Simulation summary

Within PET-OMat-S (machine-learned potential), Ge$_2$PbSiSn$_4$ [Cm, #8] is found to have a formation energy referenced to the R-3m phases of Sn$_2$GeSi and Sn$_2$GePb of -3.079 meV/atom.